Cu on Ge's site in alpha-GeTe (space group R3m) was studied in HSE06, where its distance from the Cu atom to its nearest neighbour, Te (charge -1) equals 2.54 Å and its displacement of the Cu atom from the lattice site (charge -1) equals 1.02 Å.